{"compound": "Sr2Pt3Zn4In", "space_group": "C222", "system": "Cd substituting for Zn (site 1 of 3), 1 in 12", "method": "DFT-LDA", "remark": "doubtful: it includes the strain energy of another functional's geometry", "substitution energy [eV]": 0.33}
{"compound": "YFeB", "space_group": "P4/nmm, tetragonal", "system": "neutral vacant B site, 24-atom cell", "method": "DFT (PBEsol)", "average outward displacement of the defect's nearest neighbors [Å]": -0.075, "largest displacement of a host atom [Å]": 0.118}
{"compound": "ordered Cs0.2Rb0.8I", "space_group": "Immm, orthorhombic", "system": "(100) face, 7.8 Å film", "method": "optB88-vdW", "electron affinity χ [eV]": 2.20}
{"compound": "CaAlSiH", "space_group": "P3m1", "system": "(11-20) surface, 8.2 Å film", "method": "r2SCAN meta-GGA", "electron affinity χ [eV]": 3.54}
{"compound": "ScFeCo2Sb2", "space_group": "Pmn21, orthorhombic", "system": "Rh dopant on a Co site (next to 1 Fe, 4 Sb and 3 Sc), 1 in 8", "method": "r2SCAN meta-GGA", "N(E) within ~0.4 eV of E_F [states/eV per atom]": 0.478, "spin polarization near the Fermi level [%]": 34.05, "total spin magnetic moment of the cell [μ_B]": 12.12, "highest spin moment of any atom [μ_B]": 3.132}
{"compound": "Ru6IrAg", "space_group": "P4/mmm, tetragonal", "method": "r2SCAN+rVV10", "N(E) within ~0.4 eV of E_F [states/eV per atom]": 1.114}
{"compound": "Mo12Ir2PtAl", "space_group": "Pmm2, orthorhombic", "method": "MS-PBEl", "N(E) within ~0.4 eV of E_F [states/eV per atom]": 0.868}
{"compound": "Ge2Si", "space_group": "C2, monoclinic", "system": "(001) face, 12.1 Å film, hydrogen-capped", "method": "DFT (PBEsol)", "surface energy γ relative to the bulk crystal and gas-phase H2 [J/m²]": 0.353}